Simulation summary

Calculations on RaAuSF (P4/nmm) with MS-PBEl yield a volume per atom of 22.3 Å^3/atom. Calculations on tetragonal AgSbF₄ (P4/mmm, no. 123) with r²SCAN yield a volume per atom of 14.6 Å^3/atom.